Within r²SCAN+rVV10, the reaction C6H6 → C6H5* + H* (by C-H scission) on Cu(111) (clean surface) (slab cell with a surface area of 0.88 nm²) is found to have a d<sub>TS</sub>(C–H) of the bond cleaved in the reaction of 1.77 angstrom, a lower bound on the magnitude of the imaginary vibrational frequency at the transition state of 1080 1/cm and a zero-point energy difference between the transition state and the separated reactants of -0.22 eV.